First-principles data

Q: What does DD-PBE0 on HSE06 geometries give for a Mn–In defect pair (Mn_Ga–In_Ga) in α-GaN (charge -1, spin 5/2, about Cs symmetry, nucleus: Ga with 4 N at 1.91 to 1.96 Å, 3.23 Å from the atom with the most spin, mean of 2 alike)?
A: The e²qQ/h for ⁶⁹Ga is -11.7 MHz and the local spin population from Voronoi analysis is 0.008 electrons.